Compound, Case, Functional, Remark, ²⁵Mg principal hyperfine coupling constant of smallest magnitude [MHz], ²⁵Mg HFC principal component A_ii (middle in magnitude) [MHz], Principal value of A(²⁵Mg) with the greatest magnitude [MHz]
low quartz (silica), "Liᵢ–Mg_{Si} center, charge 0, spin 1/2, about C1 symmetry, nucleus: Mg with 4 O at 1.83 to 1.99 Å and 1 Li at 2.60 Å, part of the defect, 1.99 Å from the atom with the most spin", DFT-HSE06, the isotropic part lacks core polarization, 2.07, 2.93, 2.96